Simulation summary

Task: estimate the rigid-ion Morse (force field) result for barium titanium tin oxide (Ba2TiSnO6) [P4/mmm, No. 123] (+2.4% biaxial strain parallel to (001), zero out-of-plane strain).
Answer: energy relative to the unstrained cell 16.16 meV/atom and mean in-plane stress, positive in tension 7.529 GPa

Task: estimate the GGA-PBEsol result for CdHgSTe [P3m1, No. 156] (in the HgZnSTe lattice).
Answer: mean distance to the nearest neighbour 2.515 Å and mean distance from the Cd site to its first shell of neighbours 2.435 Å

Task: estimate the rSCAN result for lanthanum lutetium aluminum oxide (LaLuAl2O6) [R32, No. 155] (-2.4% biaxial strain parallel to (0001)).
Answer: electron effective mass 1.26 electron masses

Task: estimate the r²SCAN result for Al2B2N3P [P3m1] (on the lattice of Ga2B2N3P).
Answer: calculated smallest direct gap 1.338 eV

Task: estimate the HSE06@PBE result for ordered In0.25Ga0.75Te [P3m1, No. 156].
Answer: calculated band gap 0.69 eV

Q: What does rVV10 give for RbKAl2Br8 [Cmmm]?
A: The volume is 32.6 Å³ per atom.

Task: estimate the SCAN result for WMn intermetallic [Pm-3m, No. 221] (remark: not the ground state; doubtful: it includes the strain energy of another functional's geometry).
Answer: energy relative to the Cmm2 structure 18.96 meV/atom

Task: estimate the r²SCAN result for lanthanum yttrium lutetium oxide (La2Y2Lu2O9) [P3m1, No. 156] (+2.4% [0001] uniaxial strain).
Answer: energy relative to the unstrained cell 3.038 meV/atom and uniaxial stress, positive in tension 2.863 GPa

Q: What does GGA-PBEsol give for zinc-blende GaAs [F-43m] (-0.8% biaxial strain in the (001) plane) (remark: doubtful: the gap is so narrow that the bands may be crossed or inverted)?
A: The calculated smallest direct gap is 0.124 eV.
As measured, unstrained GaAs (cubic, F-43m) has a band gap of 1.42 eV (direct).

Q: What does GGA-PBEsol give for PtNiAu2 intermetallic [P2/m, No. 10]?
A: The calculated band gap is 0.00 eV.

Q: What does HSE06@PBE give for Ge2O5ZnZr [P3m1, No. 156]?
A: The calculated smallest direct gap is 2.088 eV.

Task: estimate the PET-MAD-S 1.6 (machine-learned potential) result for cubic cesium lithium molybdate.
Answer: volume 21.1 Å³ per atom

Task: estimate the r²SCAN result for yttrium silver germanide (YAgGe) [P-62m, No. 189] (remark: doubtful: the k-mesh, or the interpolation on it, may be too coarse).
Answer: density of states within about 0.2 eV of the Fermi level 0.100 states/eV per atom

Q: What does PBE+D3(BJ) give for a sheet of Bi2Te3 (remark: without LO-TO splitting)?
A: The highest zone-center phonon is 148 cm⁻¹.

Q: What does vdW-DF give for beta-tin silicon?
A: The density of states within about 0.2 eV of the Fermi level is 0.374 states/eV per atom and the mean Fermi velocity is 12.16 10⁵ m/s.

Task: estimate the GGA-PBE result for ordered Sn1.5Ge1.5N4 [R-3m, No. 166].
Answer: shear modulus (Hill average) 121.6 GPa, Young's modulus (Hill average) 297.1 GPa, elastic constant C11 354.0 GPa, elastic constant C12 92.59 GPa and elastic constant C13 77.08 GPa